DFT results

At the LAK on r2SCAN geometries level, an O atom (bonded to 3 In and 1 Zn; 3.52 Å from the defect) at interstitial H (charge -1; as H on metal; nearest metals Zn at 1.7 Å, In at 2.0 Å, In at 3.0 Å, Zn at 3.1 Å and In at 3.5 Å) in amorphous In-Ga-Zn oxide (In:Ga:Zn = 5:1:3) (remark: such values missed their lab check; a learned potential made the glass; usually not the lowest form at this charge) shows an oxygen-17 quadrupolar coupling C_Q of 0.68 MHz.
According to r2SCAN with semicore states, an O atom (bonded to 1 In, 1 Ga and 1 Zn at 1.81 to 2.16 Å) in a-InGaZnO₄ cooled at a rate of 3 × 10¹² K/s (defect-free, quenched sample 3) (remark: such values missed their lab check; a learned potential made the glass) has an oxygen-17 quadrupolar coupling C_Q of 5.44 MHz.
At the r2SCAN with semicore states level, an O atom (bonded to 2 In, 1 Ga and 1 Zn at 1.88 to 2.25 Å) in amorphous In-Ga-Zn oxide (In:Ga:Zn = 2:2:1) (defect-free, quenched sample 2) (remark: such values missed their lab check; a learned potential made the glass) shows an oxygen-17 quadrupolar coupling C_Q of 1.59 MHz.
At the r²SCAN level, an O atom (bonded to 3 Ga; 3.53 Å from the defect) at an O vacancy holding one H (charge -1; as H on metal; the missing O was bonded to 1 In and 2 Ga; nearest metals Ga at 1.4 Å, In at 1.9 Å, Ga at 2.1 Å, In at 3.4 Å and Ga at 3.5 Å) in amorphous mixed oxide of indium, gallium and zinc in the atomic proportions 1:4:1 (remark: such values missed their lab check; a learned potential made the glass; metals trap two of the electrons, and in HSE06 such forms are almost never as stable as charge +1) shows an oxygen-17 quadrupolar coupling C_Q of 5.07 MHz and a quadrupole asymmetry parameter η of 0.64.
At the r²SCAN level, an O atom (bonded to 3 In and 1 Ga at 2.10 to 2.23 Å) in amorphous indium gallium oxide with an atomic In:Ga ratio of 1:2 (defect-free, quenched sample 1) (remark: such values missed their lab check; a learned potential made the glass) shows an oxygen-17 quadrupolar coupling C_Q of -1.73 MHz and a quadrupole asymmetry parameter η of 0.46.
According to HSE06 on r2SCAN geometries, an O atom (bonded to 2 In and 2 Ga; 3.13 Å from the defect) at an O vacancy holding one H (charge -1; as H on metal; the missing O was bonded to 2 In and 1 Ga; nearest metals Ga at 1.6 Å, In at 1.9 Å, In at 2.3 Å, In at 3.2 Å and Zn at 3.3 Å) in amorphous mixed oxide of indium, gallium and zinc in the atomic proportions 1:2:1 (remark: such values missed their lab check; a learned potential made the glass; metals trap two of the electrons, and in HSE06 such forms are almost never as stable as charge +1; the sign means little, as η is near 1) has an oxygen-17 quadrupolar coupling C_Q of 1.65 MHz.
According to LAK on r2SCAN geometries, an O atom (bonded to 1 In, 1 Ga and 2 Zn; 3.41 Å from the defect) at an O vacancy holding two H (charge 0; as two H on metals; the missing O was bonded to 2 In and 1 Ga; nearest metals Ga at 1.8 Å, In at 2.1 Å, In at 2.4 Å, Ga at 3.4 Å and Zn at 3.5 Å) in amorphous mixed oxide of indium, gallium and zinc in the atomic proportions 3:1:2 (remark: such values missed their lab check; a learned potential made the glass) has an oxygen-17 quadrupolar coupling C_Q of 1.95 MHz.
At the LAK on r2SCAN geometries level, an O atom (bonded to 2 In and 1 Zn; 2.71 Å from the defect) at interstitial H (charge -1; as H on metal; nearest metals Zn at 1.7 Å, In at 1.9 Å, Zn at 2.7 Å, Ga at 2.9 Å and Zn at 3.4 Å) in amorphous In-Ga-Zn oxide (In:Ga:Zn = 1:1:2) (remark: such values missed their lab check; a learned potential made the glass; usually not the lowest form at this charge; includes a lasting rearrangement of the glass) shows an oxygen-17 quadrupolar coupling C_Q of 4.56 MHz.